First-principles data

Crystal & Space group & Theory & Result \\
\hline
K3NiNp2O9 & P3m1 & r2SCAN+U & computed minimum direct band gap 1.07 eV; computed SOC-corrected band gap 0.73 eV \\
HfZr2O & Pnna & r2SCAN meta-GGA & reflectance at 450 nm 48 %; reflectance at 550 nm 52 %; reflectance at 633 nm 51 %; reflectance at 650 nm 52 % \\
sulvanite-type Cu3VSe4 & - & r2SCAN meta-GGA & shear modulus μ 23.5 GPa; Young modulus 58.9 GPa; Poisson ratio 0.25; ρ_calc 5.32 g cm⁻³; bulk modulus −V(∂P/∂V) 39.6 GPa; universal elastic anisotropy index 0.18 \\
Cs2SnTeS2 & C2/m & r2SCAN+rVV10 & computed energy band gap 2.01 eV \\
Sc3Mg2Pd2 & C2/m & r2SCAN meta-GGA & shear modulus μ 29.1 GPa; Young modulus 76.3 GPa; Poisson ratio 0.31; ρ_calc 4.53 g cm⁻³; bulk modulus −V(∂P/∂V) 66.3 GPa; universal elastic anisotropy index 0.67 \\
K3Bi3SnS8 & R-3m & r2SCAN + SOC & spin splitting of the valence band 0.00 meV; spin-splitting parameter α of the valence band 0.00 eV Å; CB spin splitting 0.00 meV; spin-splitting coefficient α for conduction electrons 0.00 eV Å \\
YSeS & Immm & r2SCAN meta-GGA & Se–Se nearest-neighbor distance 2.39 Å; NN Y–S separation 2.67 Å \\
WFe3Al2 & P4/mmm & r2SCAN meta-GGA & imaginary dielectric function ε2 (interband only) at 3 eV 13; imaginary dielectric function ε2 (interband only) at 5 eV 11 \\